According to r2SCAN+rVV10 shifted to the HSE06 gap, trigonal Br$_{3}$ClGd$_{2}$H$_{2}$ (P3m1, no. 156) has an optical absorption edge at 1 μm⁻¹ (direct transitions only) of 4.91 eV, a calculated absorption edge offset above E$_{g}$ of 0.14 eV, an optical absorption edge at 10 μm⁻¹ (direct transitions only) of 5.27 eV, an α at 589 nm (direct transitions only) of 0.00 per μm and a theoretical maximum power conversion efficiency of a 0.5 μm thick solar cell from direct absorption of 0.0 %.
According to r2SCAN+U shifted to the HSE06 gap, Ni2FeAsO6 (R3) has an optical absorption edge at 1 μm⁻¹ (direct transitions only) of 3.11 eV, a calculated absorption edge offset above E$_{g}$ of 0.02 eV, an optical absorption edge at 10 μm⁻¹ (direct transitions only) of 3.36 eV, an α at 589 nm (direct transitions only) of 0.00 per μm and a theoretical maximum power conversion efficiency of a 0.5 μm thick solar cell from direct absorption of 3.3 %.
At the r2SCAN+rVV10 shifted to the HSE06 gap level, monoclinic C$_{6}$H$_{2}$CdN$_{2}$O$_{4}$ (P2$_{1}$/c, no. 14) shows an optical absorption edge at 1 μm⁻¹ (direct transitions only) of 4.25 eV, a calculated absorption edge offset above E$_{g}$ of 0.08 eV, an optical absorption edge at 10 μm⁻¹ (direct transitions only) of 4.34 eV, an α at 589 nm (direct transitions only) of 0.00 per μm and a theoretical maximum power conversion efficiency of a 0.5 μm thick solar cell from direct absorption of 0.0 %.
At the r2SCAN+rVV10 shifted to the HSE06 gap level, Li2CaGeBr6 (C2/c) shows an optical absorption edge at 1 μm⁻¹ (direct transitions only) of 4.53 eV, a calculated absorption edge offset above E$_{g}$ of 0.09 eV, an optical absorption edge at 10 μm⁻¹ (direct transitions only) of 4.64 eV, an α at 589 nm (direct transitions only) of 0.00 per μm and a theoretical maximum power conversion efficiency of a 0.5 μm thick solar cell from direct absorption of 0.0 %.